O_i in the interfacial region of GeO2 on Ge(001), within amorphous GeO2, 0.6 Å off interface 1, attached to 2 Ge in charge state q = 0, to 2 Ge in charge state q = -2 by TASK (remark: one site in one model; shallow levels aren't counted; the defect moves or rebonds away from this site) -> stable charge across the gap of Ge 0.00 e